formula  case  theory  result
zinc-blende CSi  cobalt atom occupying a carbon lattice site (Co_C)  DD-RSH-CAM  nearest-neighbour distance dNN of Co (neighbour: C), charge +3 2.05 Å; Co displacement from the ideal lattice site, charge state +3 1.45 Å; nearest-neighbour distance dNN of Co (neighbour: C), charge +2 2.10 Å; Co displacement from the ideal lattice site, charge state +2 1.34 Å; nearest-neighbour distance dNN of Co (neighbour: Si), charge +1 2.10 Å; Co displacement from the ideal lattice site, charge state +1 1.19 Å
diamond (C)  substitutional cobalt (Co_C)  DD-RSH-CAM  nearest-neighbour distance dNN of Co (neighbour: C), charge +1 1.72 Å; Co displacement from the ideal lattice site, charge state +1 0.02 Å; nearest-neighbour distance dNN of Co (neighbour: C), charge 0 1.74 Å; Co displacement from the ideal lattice site, charge state 0 0.07 Å; nearest-neighbour distance dNN of Co (neighbour: C), charge -1 1.75 Å; Co displacement from the ideal lattice site, charge state -1 0.04 Å